Sr6Ag3AlSn2 (C2), -1% uniaxial strain along [001] / HSE06 / density of states within about 0.4 eV of the Fermi level: 0.515 states/eV per atom / energy relative to the unstrained cell: 0.495 meV/atom / uniaxial stress, positive in tension: -0.505 GPa
SrAuBi (F-43m, cubic) / r2SCAN / density of states within about 0.4 eV of the Fermi level: 0.122 states/eV per atom
LiCaRuGa3 (R3m, rhombohedral) / PBEsol / density of states within about 0.4 eV of the Fermi level: 0.512 states/eV per atom / highest zone-centre vibration of the computed cell: 349.1 cm⁻¹ / energy of mixing from Ca2RuGa3 and Li2RuGa3 in the R-3m structure: -1.657 meV/atom
Ba2MgZnAl (Cm) / PBEsol / density of states within about 0.4 eV of the Fermi level: 0.754 states/eV per atom / highest zone-centre vibration of the computed cell: 274.3 cm⁻¹ / energy of mixing from Ba2Zn2Al and Ba2Mg2Al in the Immm structure: 11.58 meV/atom
Lu6P3TeSe2 (C2/m, monoclinic) / r2SCAN / density of states within about 0.4 eV of the Fermi level: 0.302 states/eV per atom
NaTe (P63/mmc) / PBEsol / density of states within about 0.4 eV of the Fermi level: 0.408 states/eV per atom
TiTa5C6 (P-3m1, trigonal) / rSCAN / density of states within about 0.4 eV of the Fermi level: 0.295 states/eV per atom
Ir8PdPt (P4/m, tetragonal) / r2SCAN+SOC / density of states within about 0.4 eV of the Fermi level: 1.020 states/eV per atom
NbMoS4 (Pm, monoclinic) / r2SCAN / density of states within about 0.4 eV of the Fermi level: 0.484 states/eV per atom
SrLa2InN (P4/mmm, tetragonal) / v2-sregTM / density of states within about 0.4 eV of the Fermi level: 0.604 states/eV per atom
CrHfAs2 (P-3m1), -1% biaxial strain in the (0001) plane / N12 / density of states within about 0.4 eV of the Fermi level: 0.588 states/eV per atom / largest spin moment on one atom: 2.248 μB / energy relative to the unstrained cell: 1.794 meV/atom / mean in-plane stress, positive in tension: -1.652 GPa
Y5Pb2O12 (C2/m) / HSE06 / density of states within about 0.4 eV of the Fermi level: 0.459 states/eV per atom
WAl (I41/amd, tetragonal) / HSE06 / density of states within about 0.4 eV of the Fermi level: 0.211 states/eV per atom
Si3CSn2 (Imm2, orthorhombic) / HSE12 / density of states within about 0.4 eV of the Fermi level: 0.105 states/eV per atom
Rh2CdIn3 (Fmmm, orthorhombic) / r2SCAN / density of states within about 0.4 eV of the Fermi level: 0.408 states/eV per atom / highest zone-centre vibration of the computed cell: 232.6 cm⁻¹
LaTi2Rh2 (Fmmm, orthorhombic) / TPSS / density of states within about 0.4 eV of the Fermi level: 0.915 states/eV per atom
Ru2NiGa3 (P4/mmm) / PBEsol / density of states within about 0.4 eV of the Fermi level: 0.602 states/eV per atom / highest zone-centre vibration of the computed cell: 256.0 cm⁻¹
Nb3V3C2N4 (P3m1, trigonal) / r2SCAN / density of states within about 0.4 eV of the Fermi level: 0.536 states/eV per atom
ScHfRh2 (Fm-3m, cubic) / LDA / density of states within about 0.4 eV of the Fermi level: 0.709 states/eV per atom
HfNiGe (Pnma, orthorhombic) / SCAN / density of states within about 0.4 eV of the Fermi level: 0.361 states/eV per atom
ZnY2ScN (P4/mmm) / HSE06 / density of states within about 0.4 eV of the Fermi level: 0.422 states/eV per atom / highest zone-centre vibration of the computed cell: 507.3 cm⁻¹
Cu3O (P-31m, trigonal) / PBEsol+U / density of states within about 0.4 eV of the Fermi level: 0.212 states/eV per atom
Hf2TaNbSiGe (C2/c) / HSE06 / density of states within about 0.4 eV of the Fermi level: 0.359 states/eV per atom / energy of mixing from Hf2TaNbGe2 and Hf2TaNbSi2 in the Immm structure: 0.49 meV/atom
Nb5Mn (P4/mmm) / PBEsol / density of states within about 0.4 eV of the Fermi level: 0.991 states/eV per atom